Computed values

At the r2SCAN+rVV10 level, the etch step (*O)2SiF2 + CH3F(g) → (*O)SiF3 + *OCH3 (CH3F breaking the Si-O back bond; once the site has reacted with 1 HF) on hydroxylated α-cristobalite SiO2(101) (4.9 OH/nm², single silanols) (in-plane cell area of 1.63 nm²) shows a Si-F distance at the transition state (a bond that the reaction forms) of 1.66 Å, a O-C distance at the transition state (a bond that the reaction forms) of 2.25 Å, a scissile F–C bond length in the transition structure of 2.09 Å, a scissile Si–O bond length in the transition structure of 1.78 Å and a transition-state imaginary frequency ν‡ (lower limit) of 435 cm-1.